PBE+D3(BJ) gives a sheet of NbWS4 (Pm) (1 layer) an E_vac − E_CBM of 5.77 eV. PBEsol gives a (110) film of CsCl (about 14 Å thick, with F for the outermost Cl) an E_vac − E_CBM of 0.68 eV. LAK gives a (010)-oriented TaTlS₃ surface (Pnma, #62) (5.3 Å thin film) an E_vac − E_CBM of 4.93 eV. r2SCAN predicts that a nanosheet of SnZrS₂Se₂ (Pm, #6) (1L nanosheet) (remark: doubtful) has an E_vac − E_CBM of 6.23 eV. PBE gives a (100)-oriented wurtzite-derived ZnSiN₂ surface (13.2 Å thin film) an E_vac − E_CBM of 3.51 eV. HSEsol predicts that a sheet of Hf2ZrS6 has an E_vac − E_CBM of 4.99 eV. rev-vdW-DF2 predicts that a (110)-oriented GaAs surface (4.0 Å thin film) has an E_vac − E_CBM of 3.90 eV. Experimentally, it has an electron affinity of 4.07 eV (single crystal, (110) face, photoelectric threshold minus gap). HSE06@PBE gives a (11-20)-oriented 2H-SiGe surface (H-terminated 5.9 Å slab) an E_vac − E_CBM of 2.60 eV.